MgLaSn (P6₃/mmc), neutral La vacancy (V_La) (site 1 of 2), 36-atom supercell, referenced to the pure elements by PET-MAD-S 1.6 (machine-learned potential) -> defect formation energy 2.97 eV
Ag₆Al₅ (Cm), neutral Ag vacancy (V_Ag) (site 1 of 6), 33-atom supercell, Al-rich conditions by SevenNet-0 (machine-learned potential) -> defect formation energy 0.33 eV
Si8Ge5Sn3 (P1), neutral Si vacancy (site 3 of 8), 32-atom cell, from the pure elements by SevenNet-0 (machine-learned potential) -> defect formation energy 0.51 eV
TaSi₃C₄ (Amm2), neutral Ta vacancy (V_Ta), 32-atom supercell, referenced to the pure elements by SOGGA (remark: doubtful: it includes the strain energy of another functional's geometry) -> defect formation energy 3.01 eV
Y₆Rh₅Ga (C2/m), neutral Ga on the Rh site (Ga_Rh) (site 3 of 3), 24-atom supercell, referenced to the pure elements by r2SCAN+D3(BJ) (remark: doubtful: it includes the strain energy of another functional's geometry) -> defect formation energy 0.38 eV
BeHg₆Te₇ (R3), neutral Cu at an interstitial site (Cuᵢ), 28-atom supercell, referenced to the pure elements by r2SCAN+SOC (remark: doubtful: it includes the strain energy of another functional's geometry) -> defect formation energy 1.21 eV
ordered In₀.₅Ga₀.₂₅Al₀.₂₅P (Pc), neutral P vacancy (V_P) (next to 1 Ga and 3 In), 32-atom supercell, referenced to the pure elements by MACE-MPA-0 (machine-learned potential) -> defect formation energy 1.62 eV
Ti2MnFeRh2Al2 (P-4m2), neutral Al vacancy, 32-atom cell, from the pure elements by r2SCAN+rVV10 (remark: doubtful) -> defect formation energy 3.22 eV
Zr₂Nb (P4/nmm), neutral Nb vacancy (V_Nb), 24-atom supercell, Nb-rich conditions by r2SCAN+SOC (remark: doubtful: it includes the strain energy of another functional's geometry) -> defect formation energy 2.11 eV
In3GaTeS3 (Pm), neutral In vacancy (next to 1 Ga, 1 S and 4 Te), 32-atom cell, from the pure elements by DFT (PBEsol) -> defect formation energy 2.21 eV
HfPt₂O₆ (P3̄1m), neutral Pt vacancy (V_Pt), 27-atom supercell, referenced to the pure elements by DFT (r2SCAN) -> defect formation energy 5.01 eV
Mg₂CdZn₃O₆ (Pm), neutral Mg vacancy (V_Mg) (site 1 of 2), 24-atom supercell, referenced to the pure elements by DFT-LDA (remark: doubtful: it includes the strain energy of another functional's geometry) -> defect formation energy 8.45 eV
ordered Rb₀.₅K₀.₅IO₃ (Pm), neutral O vacancy (V_O) (1-fold site), 30-atom supercell, referenced to the pure elements by MACE-MPA-0 (machine-learned potential) -> defect formation energy 1.65 eV
V12RuGe3 (Pmmm), neutral V vacancy (site 3 of 5), 32-atom cell, from the pure elements by DFT (r2SCAN) -> defect formation energy 2.48 eV
Mo2STe3 (P3m1), neutral Te vacancy (site 3 of 3), 24-atom cell, from the pure elements by r2SCAN+rVV10 (remark: doubtful: it includes the strain energy of another functional's geometry) -> defect formation energy 2.46 eV
Sr₂Au₃Ga₄Bi (P4̄m2), neutral Au vacancy (V_Au) (8-fold site), 30-atom supercell, referenced to the pure elements by DFT (PBEsol) (remark: doubtful: it relaxed to a cell whose proportions differ from the given one's by over 8%) -> defect formation energy 0.71 eV
HfSiC₂ (P3m1), neutral Hf vacancy (V_Hf) (site 2 of 4), 48-atom supercell, referenced to the pure elements by DFT (r2SCAN) -> defect formation energy 8.81 eV
CaPdRhGe₂ (I4̄m2), neutral Rh on the Ge site (Rh_Ge), 25-atom supercell, referenced to the pure elements by r2SCAN+SOC (remark: doubtful: it includes the strain energy of another functional's geometry) -> defect formation energy 1.13 eV
V3Pd4 (P6/mmm), neutral V-on-Pd antisite (14-fold site), 28-atom cell, Pd-rich by r2SCAN+SOC (remark: doubtful: it includes the strain energy of another functional's geometry) -> defect formation energy 0.97 eV
Co5NiSe8 (I-4m2), neutral Co vacancy (6-fold site), 28-atom cell, from the pure elements by hybrid DFT (HSE06) (remark: doubtful: it includes the strain energy of another functional's geometry) -> defect formation energy 1.80 eV
Ag₄SnBi (F4̄3m), neutral H at an interstitial site (Hᵢ), 24-atom supercell, referenced to the pure elements by DFT-LDA (remark: doubtful: it includes the strain energy of another functional's geometry) -> defect formation energy 0.04 eV
Mg₁₄InBi (P6̄m2), neutral interstitial In (Inᵢ), 48-atom supercell, referenced to the pure elements by r2SCAN+SOC (remark: doubtful: it includes the strain energy of another functional's geometry) -> defect formation energy 1.69 eV
SrBiBS4 (P-1), neutral H interstitial, 28-atom cell, from the pure elements by DFT (r2SCAN) -> defect formation energy 1.54 eV
Li₂HOCl (P4mm), neutral Cl vacancy (V_Cl), 40-atom supercell, referenced to the pure elements by DFT-LDA (remark: doubtful: it includes the strain energy of another functional's geometry) -> defect formation energy 4.98 eV